According to a mean-field microkinetic model on rev-vdW-DF2 (worse than guessing on published processes), thermal ALD of Ru on Ru(10-15) from Ru(C2H5)Cp(CO)2, then O3 (doses: 10 Pa for 2 s then 100 Pa for 10 s, with 5 s purges) (remark: this model missed its lab check; every site acts as a step edge in the model; the precursor already loosens a ligand as it lands; the model has no sink for the precursor's carbon, so any that stays limits growth; saturation is unsure, as dense layers rebuild the surface; the precursor may go on decomposing, so the real window may end far lower; the film may be impure) has a low-temperature edge of the ALD window for temperatures scanned from 50 to 400 °C of 175 °C.
At the a mean-field microkinetic model on rev-vdW-DF2 (worse than guessing on published processes) level, the Rh(acac)(CO)2/O2/CH3OH thermal ALD process for Rh on Rh(111) (doses: 10 Pa for 2 s then 100 Pa for 10 s then 100 Pa for 10 s, with 5 s purges, acac: acetylacetonate) (remark: this model missed its lab check; depends on steps whose barriers are unknown; the model has no sink for the precursor's carbon, so any that stays limits growth; rests on which adsorbates are assumed to crowd each other; the precursor may go on decomposing, so the real window may end far lower; the film may be impure) shows a low-temperature edge of the ALD window for temperatures scanned from 50 to 400 °C of 100 °C.